gaseous Zr(NHtBu)(OMe)3, name: (tert-butylamido)trimethoxozirconium / binary-encounter-Bethe (BEB) theory on Hartree-Fock orbitals with an ωB97M-V threshold (remark: not checked against measurements) / electron-impact ionisation rate coefficient for Maxwellian electrons at kT = 2 eV: 6.4e-16 m³/s / electron-impact ionisation rate coefficient for Maxwellian electrons at kT = 3 eV: 4.9e-15 m³/s / electron-impact ionisation rate coefficient for Maxwellian electrons at kT = 5 eV: 3.3e-14 m³/s / electron-impact ionisation rate coefficient for Maxwellian electrons at kT = 10 eV: 1.8e-13 m³/s
a-GaZnO (Ga:Zn = 1:2), O atom (neighbours Ga at 1.86 Å (which has 4 O), Ga at 1.90 Å (5 O), Zn at 1.96 Å (4 O); 3.1 Å from the defect) at an O vacancy holding two H (charge 0; as two H on metals; the missing O was bonded to 4 Zn; nearest metals Zn at 1.6 Å, Zn at 1.8 Å, Zn at 2.3 Å, Zn at 2.6 Å and Zn at 3.4 Å) / LAK ΔSCF on r2SCAN geometries (remark: not checked against measurements; a learned potential made the glass) / XPS chemical shift ΔE_b of the O 1s level relative to its mean in the defect-free film: -0.49 eV
hexagonal lanthanum(III) oxide, Hf_La-V_O complex, lowest formation energy configuration for each q / HSE (remark: not checked against measurements) / E(3+/2+) - E_VBM: 4.02 eV
additional rhodium atom in the amorphous Y2Si2O7 matrix, cell average, taking the minimum-energy configuration from each cell / DD-PBE0 on r2SCAN geometries (remark: not checked against measurements; a learned potential made the glass) / E(3+/2+) - E_VBM: 2.37 eV / E(2+/+) - E_VBM: 3.61 eV / E(+/-) - E_VBM: 4.75 eV
(2×1) Si(001) with H termination everywhere else, band of the Si-H stretch of SiH bonded to three Si (one mode per cell) at the reacting site after the step H2O(g) → OH* + H* (at the two atoms of one dimer (bare Si and bare Ge)), 2.4 nm² surface cell / r2SCAN+rVV10 (remark: the product may have lower forms) / mean bond distance of the stretching bonds: 1.496 Å / k_∥ (Cartesian, interatomic, along the bond): 15.8 eV/Å²
Si3N4/Al0.25Ga0.75N stack with interfaces on the polar Al0.25Ga0.75N faces, N atom (bonded to 1 H at 1.01 Å, 1 Al at 1.90 Å and 2 Ga at 1.95 Å; bonded to the added H; 1.5 Å into the Al0.25Ga0.75N from the interface at the metal face (0001) of Al0.25Ga0.75N) at interstitial H (charge +1; 1.4 Å into the Al0.25Ga0.75N from the interface at the metal face (0001) of Al0.25Ga0.75N) in a stack / r2SCAN ΔSCF on HSE06 geometries (remark: atoms' shifts narrowly missed their lab check; one small model of the interface) / N 1s chemical shift relative to the same atom in the absence of the defect: 1.38 eV
a single P adatom on bare AlN(10-10) / HSE06+D3(BJ)//r2SCAN+rVV10 (remark: not checked against measurements) / adatom adsorption energy, E_ads = E(slab+atom) − E(slab) − E(atom): -3.052 eV
gas-phase dissociation BMe2(CH2SiMe3) → BMe(CH2SiMe3) + CH3 / CCSD(T)//ωB97X-D3(BJ) (remark: not checked against measurements) / bond dissociation energy at 0 K: 4.39 eV
V_As near the interface of coherently strained Al0.25Ga0.75As on GaAs(001), 9.2 Å inside the GaAs layer from interface no. 1, 4-fold Ga coordination / TASK (remark: one site in one model; a metastable level in HSE06; the same calculation in HSE06 missed its lab check) / thermodynamic charge-state transition energy (+1/0) from the valence band top of GaAs: 0.68 eV / thermodynamic charge-state transition energy (0/-1) from the valence band top of GaAs: 0.58 eV
gas-phase protolysis Pt(CH3)2(cod) + CH3SH → Pt(CH3S)(CH3)(cod) + CH4, cod: 1,5-cyclooctadiene / PBE0-D3(BJ)//ωB97X-D3(BJ) (remark: the same calculation in ωB97M-V missed its lab check on activation energies) / singlet TS enthalpy relative to isolated reactants (T = 298 K): 85.2 kJ/mol
IrAl3 (P63/mmc, #194), cleavage on the (10-10) plane, structure type Na3As, split-plane cut, Al-terminated on both cleaved faces / r²SCAN (remark: this cut was chosen for its relaxed work, and a flat one may break fewer bonds) / energy per unit area to pull the two half-crystals rigidly apart by 1.4 Å: 2.046 J m-2 / energy per unit area to pull the two half-crystals rigidly apart by 1.9 Å: 2.277 J m-2 / energy per unit area to pull the two half-crystals rigidly apart by 2.6 Å: 2.443 J m-2 / energy per unit area to pull the two half-crystals rigidly apart by 3.6 Å: 2.565 J m-2 / unrelaxed cleavage energy at full separation: 2.632 J m-2
polar orthorhombic Hf0.25Zr0.75O2 with Si substituting for 6.25% of the cations, stress-free, Zr23Hf7Si2O64 SQS supercell, one configuration / r²SCAN (remark: not checked against measurements; a more distorted form of the stress-free polar phase is lower) / lattice constant a: 5.319 Å / lattice constant b: 5.030 Å / c-axis lattice parameter: 5.061 Å
zircon-type ZrSiO4, F_O, spin state with total moment 0 μB for defect charge +1 and 1 μB for defect charge 0 / r²SCAN (remark: one charge is never the lowest (negative U); such energies were too low in their lab check) / vertical photoionisation energy for electron release from charge state 0: 0.97 eV / vertical transition energy for radiative hole capture, initial charge state 0: 4.27 eV
fluorinated bixbyite Y2O3(111) with 3.1 F/nm², reaction Y(py)* + 3 F* → Y vacancy + YF3(py)(g) (py = pyridine) at a top Y atom (originally bonded to 3 O and 3 F), 1.94 nm² supercell / r2SCAN+rVV10 (remark: not checked against measurements; a state may be metastable) / energy required for desorption of the etch product: 7.99 eV
Ca and Nb co-doped wurtzite GaN (25% and 12.5% of cation sites, respectively), zero external stress, random alloy modelled by one Ga30Ca12Nb6N48 SQS, no domain walls / LDA (remark: not checked against measurements) / 31 component of the piezoelectric stress tensor e: -0.77 C/m2 / 15 component of the piezoelectric stress tensor e: -0.43 C/m2 / piezoelectric stress constant e31,f of a clamped thin film: -1.10 C/m2
SiO2-on-silicon system with (110) substrate orientation, Si atom (bonded to 3 O at 1.60 to 1.62 Å and 1 Si at 2.34 Å; bonded to the added O; 1.4 Å into the amorphous SiO2 from the interface) at a Si dangling bond (backed by two O and one Si) with added O (charge -1; 1.8 Å into the amorphous SiO2 from the interface) in a stack / r2SCAN ΔSCF on HSE06 geometries (remark: atoms' shifts narrowly missed their lab check; one small model of the interface; the frozen core made Si's shifts 12% too large in test molecules) / Si 2p chemical shift relative to the same atom in the absence of the defect: 0.33 eV
amorphous indium gallium zinc oxide with an atomic ratio of In:Ga:Zn = 3:1:1, O atom (bonded to 1 In and 2 Ga at 1.86 to 2.15 Å), quenched sample no. 8, free of defects / r2SCAN with semicore states (remark: such values missed their lab check; a learned potential made the glass) / ¹⁷O quadrupolar coupling constant C_Q: 5.08 MHz
amorphous indium gallium zinc oxide with an atomic ratio of In:Ga:Zn = 2:1:3, O atom (neighbours Ga at 1.87 Å (which has 4 O), Ga at 1.92 Å (4 O), Zn at 2.00 Å (4 O); 1.8 Å from the defect) at an O vacancy (charge +2; the missing O was bonded to 1 In, 1 Ga and 2 Zn; nearest metals Zn at 2.2 Å, Ga at 2.3 Å, Zn at 2.4 Å, In at 2.6 Å and Zn at 3.4 Å) / r²SCAN (remark: not checked against measurements; a learned potential made the glass; without the cell's charged background, about 0.2 eV higher per unit of positive charge; with the core hole its sign may differ) / initial-state chemical shift of the O 1s binding energy from its mean in the defect-free film: 0.41 eV / initial-state O 1s core-level binding energy shift relative to the same atom in the defect-free structure: 0.67 eV
amorphous SiO2 with a surface OH density of 4.1 nm⁻², band of the C-C stretch of CH bonded to two C and Ru (the higher in wavenumber of 2 such; 2 modes per cell) at the reacting site before the step O-H* + O-Ru(C5H5)* → (O)2Ru* + CpH (earlier: RuCp2 binds at O-H and loses Cp as CpH), 1.5 nm² surface cell / r2SCAN+rVV10 (remark: not checked against measurements; one small patch, and a learned potential made the glass) / surface-normal component of the infrared intensity per cell: 0.2 km/mol
dangling orbital on arsenic back-bonded to one In and two Ga atoms close to where Al2O3 meets the In0.5Ga0.5As(110) surface, 1.1 Å into the In0.5Ga0.5As from interface 2, the lower (110) face of In0.5Ga0.5As against Al2O3, total charge +1, reaction: As-H → bare As + H in a nearby bond / r²SCAN (remark: one path at one site in one model; the products have a lower arrangement; only H's modes are counted; not checked against measurements) / zero-point energy of the transition state minus that of the reactant state, with hydrogen: -0.110 eV / ΔZPE of the forward barrier for D: -0.078 eV / zero-point energy correction to the reverse barrier for hydrogen: -0.086 eV / zero-point energy correction to the reverse barrier for deuterium: -0.061 eV / zero-point energy correction to the reaction energy, with hydrogen: -0.024 eV / reaction ZPE change, products minus reactants, with D: -0.017 eV
amorphous indium gallium zinc oxide with an atomic ratio of In:Ga:Zn = 2:3:1, Ga atom (bonded to 4 O; 3.42 Å from the defect) at an O vacancy (charge +2; the missing O was bonded to 1 In, 2 Ga and 1 Zn; nearest metals In at 2.0 Å, Ga at 2.0 Å, Zn at 2.2 Å, Ga at 2.4 Å and Ga at 3.4 Å) / r²SCAN (remark: such values missed their lab check; a learned potential made the glass; includes a lasting rearrangement of the glass) / quadrupole interaction constant C_Q of the ⁷¹Ga nucleus: 28.8 MHz / electric field gradient asymmetry parameter: 0.58
ZrCl4 + SiF4 → ZrCl3F + SiClF3 (gas-phase ligand exchange) / transition-state theory with Eckart tunneling on PW6B95-D3(BJ)//ωB97X-D3(BJ) (remark: not checked against measurements; part of the path wasn't followed, so the barrier may be higher) / log10 k_HPL at 100 °C (k in cm³/molecule/s): -23.2 / log10 k_HPL at 200 °C (k in cm³/molecule/s): -21.3 / log10 k_HPL at 300 °C (k in cm³/molecule/s): -19.9 / log10 k_HPL at 400 °C (k in cm³/molecule/s): -19.0
near-interfacial O_i defect in an a-HfO2/a-InGaZnO4 stack, 1.1 Å into the amorphous HfO2 from interface 2, bonded to 1 Hf + 1 O + 1 Zn at charge +2, bonded to 3 Hf at charge -2 / HSE (remark: one site in one model; a metastable level; the glass itself may hold the carrier; its depth differs with its charge; this method missed its lab check) / (+1/0) charge transition level above the VBM of amorphous InGaZnO4: 0.78 eV / trap depth below the conduction band of amorphous InGaZnO4, +1/0 transition: 1.85 eV / (+1/0) charge transition level above the VBM of amorphous HfO2: 0.28 eV / trap depth below the conduction band of amorphous HfO2, +1/0 transition: 5.28 eV
cleavage of the Si–Si bond in the Si cluster model Si(SiH3)(OH)2-SiH3 by aqueous HF2⁻, no explicit water beyond the model, etchant concentration 1 mol·L⁻¹, associative mechanism / DLPNO-CCSD(T)/CBS//B3LYP-D4 plus ωB97M-V/SMD solvation (remark: this method missed its lab check; with so few waters the separated reactants lie too high, so the etchant seems too reactive) / Gibbs free energy of the reactant complex relative to the separated reactants at 25 °C: -3.3 kJ/mol / G_rel of the 1st TS (forming Si–F bond, 25 °C, zero at separated reactants): 28.0 kJ/mol / Gibbs energy of the addition intermediate at 25 °C measured from the isolated reactants: 15.0 kJ/mol / G(TS2) − G(separated reactants) for Si–Si breaking with 2 H transfers at 25 °C: 31.4 kJ/mol / free energy of the product complex with respect to the isolated reactants at 25 °C: -135.5 kJ/mol